Computed values

Crystal; Space group; Case; Functional; Remark; Result
Ga2InBP4; Pm; -; GFN1-xTB (tight binding); -; volume 20.5 Å³ per atom
MnLiF₃; P6₃22, #182; -; HSE06 hybrid DFT; not the ground state; net moment 1.00 μB per atom
ZnCa₃F₈; Cmmm, #65; biaxially strained by -1.2% in the (100) plane; PBE+U; -; hole mass (harmonic mean over directions) 5.284 m_e
Cu₂AgCo; C2/m, #12; biaxially strained by +2% in the (001) plane; EAM (force field); -; volume 13.4 Å³ per atom